Computed values

DFT (r2SCAN) gives O3-lithium cobalt oxide (0001) (no spin) (remark: may be polar) a surface formation energy of 2.7 J/m2.
DFT (r2SCAN) gives Ti5NbC3 in C2/m a calculated density of 5.05 g/cm3, an energy relative to the most stable decomposition products of 49 meV atom⁻¹, a cohesive energy Ec of 6.56 eV atom⁻¹ and a density of states at the Fermi energy of 0.53 per eV per atom.
derived from HSE06, and from the study of self-trapping (r2SCAN, with the carrier's self-interaction removed), with any spin-orbit correction predicts that Ti3SnO7 in P21/m, No. 11 has a calculated conduction band minimum relative to the small hole polaron level, with any spin-orbit correction to Eg of 0.97 eV.
r2SCAN, Reuss's bound at 300 K predicts that YNi4Ge2 in P42/mnm, No. 136 has a r2SCAN Reuss-averaged bulk modulus at 300 K of 146.9 GPa.
r2SCANh predicts that thallium gallium diselenide in I4/mcm, No. 140 has a calculated Eg of 1.3 eV. In experiments on TlGaSe2 (C2/c), the band gap is 1.93 eV (indirect).
DFT (r2SCAN) predicts that Hf3Cu4Ge2 in P-62m has a net magnetization of 0.0 μB/atom.
DFT (r2SCAN) gives CuNi2O4 in P-1, No. 2 a first-stage gravimetric O2 release capacity of 2.3 %.
DFT (r2SCAN) predicts that Ti3Re2Tl in P4/mmm, No. 123 has an E_f of -0.3 eV atom⁻¹.
DFT (r2SCAN) gives La8P4Se3 in C2/m, No. 12 an E_f of -1.9 eV atom⁻¹.
hybrid DFT (HSE06) gives FeCd3In8Sn4As16 in I-4m2 a calculated Eg of 0.6 eV.
HSEsol gives KCu2S3 in P21/c a volume of 23 Å³/atom.
DFT (r2SCAN) gives Y2Ti2Co15 (01-15) in R-3m, No. 166 a surface formation energy of 2.2 J/m2.
derived from HSE06, and from the study of self-trapping (r2SCAN, with the carrier's self-interaction removed), with any spin-orbit correction gives Al2Ge2O7 in C2/c, No. 15 a calculated conduction band minimum relative to the small hole polaron level, with any spin-orbit correction to Eg of 2.62 eV.
hybrid DFT (HSE06) gives Sr2LaSbO6 in P21/c, No. 14 a calculated minimum direct energy gap of 5.79 eV, a calculated density of 5.89 g/cm3 and an energy relative to the most stable decomposition products of -6 meV atom⁻¹. In experiments on Sr2LaSbO6 (cubic, Fm-3m), the density is 5.91 g/cm³.
r2SCAN+rVV10 gives Pr2N in R-3m a G-modulus of 18 GPa and a tensile modulus of 50 GPa.
DFT (r2SCAN) predicts that Ti3NbN4 in Pm-3m has an incompressibility of 304 GPa.